Calculations on Y3Si2Br in P-3m1 with DFT (PBE) yield a D(E) averaged from about 0.2 eV below to about 0.2 eV above EF of 0.324 states/eV per atom.
With vdW-DF-cx, we obtain for CoPSe₃ in R3̄ a D(E) averaged from about 0.2 eV below to about 0.2 eV above EF of 0.356 states/eV per atom.
Calculations on TiHfSiGe in Pm with DFT (PBE) yield a D(E) averaged from about 0.2 eV below to about 0.2 eV above EF of 0.336 states/eV per atom.
Calculations on TaC (tantalum(IV) carbide) in R3m with DFT (PBE) yield a D(E) averaged from about 0.2 eV below to about 0.2 eV above EF of 0.344 states/eV per atom and an average electron speed at the Fermi level of 3.207 10⁵ m/s.
Calculations on 1T-tantalum disulphide in P3̄m1 with DFT (PBE) yield a D(E) averaged from about 0.2 eV below to about 0.2 eV above EF of 0.468 states/eV per atom and an average electron speed at the Fermi level of 5.561 10⁵ m/s.
With rSCAN, we obtain for Rb2Mg5Sn3 in I4/mmm (remark: doubtful) a D(E) averaged from about 0.2 eV below to about 0.2 eV above EF of 0.210 states/eV per atom.
Calculations on MnHgS₂ in P3m1 with DFT (PBEsol) yield a D(E) averaged from about 0.2 eV below to about 0.2 eV above EF of 0.040 states/eV per atom, an electron spin polarization in an energy window around EF of 37.14 % and a largest single-site spin moment (m_max) of 4.324 μB.
With DFT-LDA, we obtain for CoRuMoNb in Pmmm (-0.5% biaxial strain in the (100) plane) a D(E) averaged from about 0.2 eV below to about 0.2 eV above EF of 1.049 states/eV per atom, an average electron speed at the Fermi level of 4.642 10⁵ m/s, a strain energy Es of 0.606 meV per atom and an avg. in-plane stress (+ = tension) of -1.405 GPa.
With DFT-LDA, we obtain for Mo₂TiHfSi₄ in Pm (remark: doubtful) a D(E) averaged from about 0.2 eV below to about 0.2 eV above EF of 0.348 states/eV per atom.
Calculations on HgSbSe2 in P3m1 with DFT (PBEsol) yield a D(E) averaged from about 0.2 eV below to about 0.2 eV above EF of 0.628 states/eV per atom and an average electron speed at the Fermi level of 2.642 10⁵ m/s.
With DFT (PBEsol), we obtain for NiSb (nickel monoantimonide) in F4̄3m a D(E) averaged from about 0.2 eV below to about 0.2 eV above EF of 0.805 states/eV per atom, an average electron speed at the Fermi level of 7.017 10⁵ m/s and a relative energy E_rel (reference: P63/mmc structure) of 548.5 meV per atom.
With DFT (PBEsol), we obtain for Al₂Ag₃Ni₃ in R3m (at 20 GPa) a D(E) averaged from about 0.2 eV below to about 0.2 eV above EF of 0.469 states/eV per atom.
With DFT-LDA, we obtain for BiSnCa₆N₂ in Fm3̄m a D(E) averaged from about 0.2 eV below to about 0.2 eV above EF of 0.440 states/eV per atom, a Hill shear modulus of 46.85 GPa, an aggregate Young's modulus Y (VRH) of 111.8 GPa, an elastic tensor component C11 of 120.2 GPa, an elastic tensor component C12 of 30.95 GPa and an elastic tensor component C44 of 48.37 GPa.
Calculations on Zn₂NbZr in Amm2 with DFT (PBEsol) yield a D(E) averaged from about 0.2 eV below to about 0.2 eV above EF of 1.109 states/eV per atom and an average electron speed at the Fermi level of 2.883 10⁵ m/s.
With DFT-LDA, we obtain for SnZnNiCo in P4mm (+2.4% biaxial strain in the (001) plane, other dimensions held) a D(E) averaged from about 0.2 eV below to about 0.2 eV above EF of 0.707 states/eV per atom, an electron spin polarization in an energy window around EF of 2.03 % and a largest single-site spin moment (m_max) of 0.565 μB.
Calculations on MnPtO₄ in Cmmm with DFT (PBE) yield a D(E) averaged from about 0.2 eV below to about 0.2 eV above EF of 0.306 states/eV per atom, an electron spin polarization in an energy window around EF of 42.59 % and a largest single-site spin moment (m_max) of 2.496 μB.
With DFT (PBEsol), we obtain for ZrNi in P4/mmm (at 7.5 GPa) a D(E) averaged from about 0.2 eV below to about 0.2 eV above EF of 1.092 states/eV per atom, an average electron speed at the Fermi level of 4.578 10⁵ m/s and an enthalpy difference with respect to the P4/nmm structure of -98.09 meV per atom.
With PW91, we obtain for BiCd₃NAs₂ in P6̄m2 (at 3 GPa) a D(E) averaged from about 0.2 eV below to about 0.2 eV above EF of 0.216 states/eV per atom.
Calculations on Pt3NiGe2Si2 in Pm with DFT (PBE) yield a D(E) averaged from about 0.2 eV below to about 0.2 eV above EF of 0.285 states/eV per atom.
With r²SCAN+D3(BJ)-ATM, we obtain for W₃GeSi₅ in Fmm2 (+1.5% biaxial strain in the (001) plane) (remark: doubtful: the average over energy may be far from the value at the Fermi level itself, and can even change the other way) a D(E) averaged from about 0.2 eV below to about 0.2 eV above EF of 0.074 states/eV per atom.
Calculations on rock-salt CdTe in Fm-3m with WC yield a D(E) averaged from about 0.2 eV below to about 0.2 eV above EF of 0.438 states/eV per atom and an average electron speed at the Fermi level of 5.829 10⁵ m/s.
With LAK, we obtain for CdNd in Pm3̄m (+2% biaxial strain in the (110) plane) a D(E) averaged from about 0.2 eV below to about 0.2 eV above EF of 2.673 states/eV per atom, an average electron speed at the Fermi level of 1.598 10⁵ m/s, an electron spin polarization in an energy window around EF of 75.30 %, a largest single-site spin moment (m_max) of 3.332 μB, a strain energy Es of -1.748 meV per atom and an avg. in-plane stress (+ = tension) of 1.452 GPa.
Calculations on HfWTe₄ in P6̄m2 with LDA+SOC yield a D(E) averaged from about 0.2 eV below to about 0.2 eV above EF of 0.346 states/eV per atom.
With LAK, we obtain for BaCdSn2 in Amm2 a D(E) averaged from about 0.2 eV below to about 0.2 eV above EF of 0.400 states/eV per atom.
With DFT-LDA, we obtain for W2SnS6 in P3m1 (+2.25% shear strain between [1-100] and [11-20]) a D(E) averaged from about 0.2 eV below to about 0.2 eV above EF of 0.151 states/eV per atom, a strain energy Es of 1.998 meV per atom and a shearing stress of 1.577 GPa.
With DFT-LDA, we obtain for Cr₃VSi₄ in R3 (+1.6% biaxial strain in the (0001) plane) a D(E) averaged from about 0.2 eV below to about 0.2 eV above EF of 0.902 states/eV per atom, a strain energy Es of 7.769 meV per atom and an avg. in-plane stress (+ = tension) of 6.316 GPa.
Calculations on GaAgOTe in R3m (on the lattice of AgGaOSe) with SCAN yield a D(E) averaged from about 0.2 eV below to about 0.2 eV above EF of 0.343 states/eV per atom.
With r2SCAN meta-GGA, we obtain for TiTa3NbC5 in R3m a D(E) averaged from about 0.2 eV below to about 0.2 eV above EF of 0.276 states/eV per atom.
Calculations on NbWO4 in Cmmm (-2.4% biaxial strain in the (100) plane) with DFT (PBE) yield a D(E) averaged from about 0.2 eV below to about 0.2 eV above EF of 0.447 states/eV per atom, a strain energy Es of 27.29 meV per atom and an avg. in-plane stress (+ = tension) of -16.88 GPa.
With LDA (VWN), we obtain for NiPdB in Pmn2₁ a D(E) averaged from about 0.2 eV below to about 0.2 eV above EF of 0.341 states/eV per atom.
With WC, we obtain for Se (elemental selenium) in Pbam a D(E) averaged from about 0.2 eV below to about 0.2 eV above EF of 0.472 states/eV per atom.
Calculations on Co₂PtSi₆ in P3̄m1 with r2SCAN meta-GGA yield a D(E) averaged from about 0.2 eV below to about 0.2 eV above EF of 0.244 states/eV per atom.